Calculations on an O atom (neighbours Ga at 1.85 Å (which has 4 O), Zn at 1.87 Å (3 O), In at 2.27 Å (6 O), In at 2.39 Å (6 O); 3.02 Å from the defect) at an O vacancy (charge 0; the missing O was bonded to 2 Ga and 1 Zn; nearest metals Ga at 1.6 Å, Ga at 1.6 Å, Zn at 2.0 Å, Zn at 3.8 Å and In at 3.8 Å) in a-InGaZnO4 with LAK ΔSCF on r²SCAN geometries (remark: not checked against measurements; a learned potential made the glass) yield a ΔE_B(O 1s) with respect to the pristine-film O average of 0.38 eV. With PBEsol ΔSCF on r²SCAN+rVV10 geometries, we obtain for an O atom (in C2H4O; bonded to C, and to Si of the surface) of reacted MeCHO (inserted into a surface Si-O bond) on amorphous SiO2 after drying, with 1.4 free OH/nm² and exposed, strained Si centers (adsorption density 0.69 nm⁻²) (remark: not checked against measurements; one small patch, and a learned potential made the glass; the surface is metastable, as it has a lower form; other products may be lower) a core-level O 1s binding-energy shift (relative to O bonded to C in gaseous MeCHO) of -0.55 eV.